Calculated properties

We ran r2SCAN on AgBiSeBr₂ (Cmcm, #63) and found that its electronic permittivity by r2SCAN is 8.33.